DFT results

* TaN (tantalum nitride) [P$\bar{6}$2m], migration of the Pt interstitial: optB86b-vdW on r2SCAN geometries (remark: not checked against measurements; may not be converged with the cell's size) solution energy at the highest saddle point, relative to bulk Pt 10.56 eV